First-principles data

DFT-r2SCAN gives the (1 0 0) surface plane of Sc2TiRh5B2 [P4/mbm] (Sc-terminated, with Rh beneath and, on the other side, B-terminated, with Rh beneath) a mean surface energy of 2.43 J/m² and a mean tensile surface stress averaged over directions of 2.2 N/m.
DFT-HSE06 gives the V_{Hf}–S_{O} complex in monoclinic HfO2 [P21/c] (remark: S_O–v_Hf can rearrange into a lower defect; v_Hf(-4) may not be converged) a binding energy (positive if they attract) (Fermi level at the conduction band's bottom) of 1.83 eV.
r²SCAN with HSE06 band edges predicts that an O_{i} center in IrV3O9 [C2/c] (remark: further charges may be stable) has a transition level above valence band (-1/-2) of 0.47 eV and a transition level below conduction band (-1/-2) of 1.20 eV.
DFT-r2SCAN gives the (1 1 0) surface plane of MnGaSn [I4/mmm] (terminated by half a plane of Mn, with GaSn beneath) an outer atoms move out from slab middle (Mn) of -0.21 Å.
DFT-r2SCAN gives the (0 0 1) surface plane of V3Te4 [C2/m] (terminated by half a plane of V, with Te beneath) a work function of 5.0 eV.
r²SCAN with HSE06 band edges gives O vacancy in BiRhO3 [Pnma] (site 8d at 0.19 0.54 0.67) a unpaired electrons (charge 0) of 0.00, a unpaired electrons (charge -1) of 1 and a unpaired electrons (charge -2) of 0.00.
DFT-r2SCAN predicts that an isolated As solute atom in MnGe [P213] (remark: it replaces Ge) has a heat of solution at saturation of 0.48 eV and a change of volume of 2.1 Å³ per solute atom.
r²SCAN with HSE06 band edges gives a La_{Al} center in Al7BN8 [Cm] (4b site (0.34, 0.24, 0.17), under growth conditions most favorable to the defect) (remark: further charges may be stable) a formation energy with Fermi level at valence band top (charge -4) of 23.76 eV.
DFT-r2SCAN predicts that the (100) surface of Ba3LaPt2O9 [C2/c] (ending in half a plane of O over half a plane of O and O) has an outer atoms move out from slab middle (O) of -0.43 Å.
r²SCAN with HSE06 band edges predicts that Ga vacancy in AgCuGa2Se4 [I-4] (site 2d at 0 0.5 0.75, in the growth that favours it most) (remark: further charges may be stable) has a formation energy with Fermi level in mid gap of 1.37 eV.
r²SCAN with HSE06 band edges gives Si vacancy in Cu2MgSiSeS3 [Cm] (remark: further charges may be stable) a transition level above valence band (+2/+1) of 0.56 eV, a transition level below conduction band (+2/+1) of 2.12 eV, a transition level above valence band (-1/-2) of 1.55 eV, a transition level below conduction band (-1/-2) of 1.13 eV, a transition level above valence band (-2/-3) of 2.13 eV and a transition level below conduction band (-2/-3) of 0.56 eV.
r²SCAN+rVV10 gives the (1 1 0) surface plane of ordered In0.125Ga0.875Sb [F-43m] (Ga4Sb4-terminated, with InGa3Sb4 beneath, from the bulk band edges) an electron affinity of 4.4 eV.
r²SCAN+rVV10 with HSE06 band edges gives a S_{F} center in AsSF [P21/m] a transition level above valence band (0/-1) of 1.37 eV and a transition level below conduction band (0/-1) of 2.07 eV.
r²SCAN+rVV10 with HSE06 band edges predicts that a Sr_{i} center in antiperovskite Sr3SnO (remark: further charges may be stable) has a transition level above valence band (+2/+1) of 0.15 eV, a transition level below conduction band (+2/+1) of 0.00 eV, a transition level above valence band (+1/0) of 0.16 eV and a transition level below conduction band (+1/0) of 0.00 eV.
DFT-r2SCAN predicts that the (0001) surface plane of NaYbS2 [R-3m] (terminated by half a plane of Na, with S beneath) has an outer atoms move out from slab middle (Na) of -0.41 Å.
r²SCAN with HSE06 band edges predicts that C on O's site in CaSe2O5 [Pbca] (site 8c at 0.21 0.21 0.01, in the growth that favours it most) (remark: further charges may be stable) has a formation energy with Fermi level in mid gap of 5.91 eV.
DFT-HSE06 predicts that the (1 0 1) surface plane of FePdTeO6 [P42nm] (O-terminated, with Te, O and O beneath, from the bulk band edges) has an ionization energy of 6.6 eV.
r²SCAN with HSE06 band edges gives interstitial Hf in Hf2ON2 [P1] (remark: further charges may be stable) a transition level above valence band (+4/+3) of 1.76 eV, a transition level below conduction band (+4/+3) of 1.41 eV, a transition level above valence band (+3/+2) of 2.11 eV, a transition level below conduction band (+3/+2) of 1.05 eV, a transition level above valence band (+2/+1) of 2.69 eV and a transition level below conduction band (+2/+1) of 0.47 eV.
r²SCAN+rVV10 with HSE06 band edges gives an O_{i} center in Au2(SeO3)2(SeO4) [Cmc21] a transition level above valence band (+1/0) of 2.33 eV and a transition level below conduction band (+1/0) of 0.34 eV.
DFT-r2SCAN gives the (0 1 0) surface plane of LaCuZn2 [Cmcm] (La-terminated, with 2 Zn beneath) a tensile surface stress averaged over directions of 1.4 N/m.
DFT-HSE06 gives a V_{Na} center in NaCuZrS3 [Cmcm] a transition level above valence band (0/-1) of 0.00 eV and a transition level below conduction band (0/-1) of 1.40 eV.
DFT-HSE06 predicts that the (1 0 -1) surface plane of CaYCuTe3 [P21/m] (Ca-terminated, with Te beneath, from the bulk band edges) has an ionization energy of 4.2 eV.
r²SCAN+rVV10 gives a neutral Tc vacancy in Th8Tc3Te4S [R-3m] (Tc-rich) a formation energy of 1.0 eV.
DFT-HSE06 predicts that Sr(HSeO3)2 [P-1] has a computed layer band gap of 5.57 eV.